Calculated properties

## orthorhombic B2NP [Amm2], under 1 GPa pressure
r²SCAN+D4 results
remark: doubtful
mh* (harmonic average over directions): 0.449 m_e

## hexagonal Sc2YAlO6 [P-6m2], under 16 GPa pressure
LDA results
remark: doubtful
mh* (harmonic average over directions): 1.920 m_e

## Ge3SiO8 [Cmmm], +0.5% biaxial strain in the (001) plane
r2SCAN results
mh* (harmonic average over directions): 1.304 m_e
energy relative to the unstrained structure: 0.472 meV per atom
mean in-plane stress (negative in compression): 2.165 GPa

## Mo2S3Se, sheet, +1% biaxial strain in its plane
GFN1-xTB (tight binding) results
mh* (harmonic average over directions): 1.215 m_e
energy relative to the unstrained structure: 2.025 meV per atom
mean normal membrane stress (tension positive): 1.016 N/m

## Sc2In2GaN5 [R3m]
LDA results
remark: doubtful
mh* (harmonic average over directions): 0.445 m_e

## monoclinic HfSnGeSi3N8 [Pm], under 3 GPa pressure
WC results
remark: doubtful
mh* (harmonic average over directions): 1.503 m_e

## WMo3S6Se2 [Pmm2]
GFN1-xTB (tight binding) results
remark: doubtful: it relaxed to a cell whose proportions differ from the given one's by over 8%
mh* (harmonic average over directions): 1.091 m_e
G_VRH: 26.99 GPa
Young's modulus (Voigt–Reuss–Hill average): 69.18 GPa
Poisson's ratio (Hill): 0.281

## monoclinic InGa3Al2N6 [Pm]
r2SCAN results
remark: doubtful
mh* (harmonic average over directions): 0.566 m_e

## beta-ZrNCl, (0001) biaxial strain, ε∥ = -4.5%, ε⊥ = 0
rev-vdW-DF2 results
mh* (harmonic average over directions): 0.672 m_e
energy relative to the unstrained structure: 63.94 meV per atom
mean in-plane stress (negative in compression): -14.41 GPa

## monoclinic CaGa4O7 [C2/c], (001) biaxial strain, ε∥ = +2%, ε⊥ = 0
PBE+D3 results
remark: doubtful
mh* (harmonic average over directions): 1.736 m_e

## In3Se2S, sheet
PBEsol results
remark: doubtful
mh* (harmonic average over directions): 7.722 m_e

## orthorhombic ordered Ba0.5Sr0.5Zr0.5Ti0.5O3 [Pmm2], -0.8% axial strain in the [001] direction
PBEsol results
mh* (harmonic average over directions): 1.297 m_e
energy relative to the unstrained structure: 0.669 meV per atom
uniaxial stress σ (positive in tension): -1.866 GPa